r²SCAN+rVV10//rev-vdW-DF2 gives HCl adsorbed on Mo(321) (remark: the same calculation in rev-vdW-DF2 missed its lab check; some starts fell apart, so it may be short-lived) a surface binding energy of the adsorbate, Eb (negative if bound) of -0.52 eV.
r²SCAN+rVV10 gives Si:HfO2 in the antipolar Pbca phase, 6.25 cation% Si (film constrained in plane to the (111) net of the polar phase, biaxially strained by -3%, own lowest-energy orientation, alloy modeled by one Hf30Si2O64 SQS) a volume per cation site of 31.67 Å3 and an average in-plane normal stress, (σ1 + σ2)/2, tension positive of -10.3 GPa.
GGA-PBEsol predicts that polar orthorhombic (Pca21) HfO2 with Nd on 6.25% of the cation sites and compensating vacancies on 1.56% of the O sites (stress-free, one quasi-random Hf30Nd2O63 cell, uniform polarization reversal with oxygen crossing the cation planes, through Pbcm) (remark: the same calculation in r2SCAN+rVV10 missed its lab check; real films switch at far lower fields) has a forward-switching intrinsic Ec, from the steepest gradient of the energy–polarization path of 18.1 MV/cm and an intrinsic Ec from the steepest slope of the path (backward) of 18.1 MV/cm.
LAK on r²SCAN geometries predicts that a Zn atom (bonded to 4 O; 3.78 Å from the defect) at an O vacancy (charge 0; the missing O was bonded to 1 In, 2 Ga and 1 Zn; nearest metals Ga at 1.6 Å, In at 1.7 Å, Ga at 2.1 Å, Zn at 2.5 Å and Zn at 3.6 Å) in amorphous In-Ga-Zn oxide (In:Ga:Zn = 1:2:1) (remark: such values missed their lab check; a learned potential made the glass) has a ⁶⁷Zn quadrupolar coupling constant C_Q of -22.9 MHz.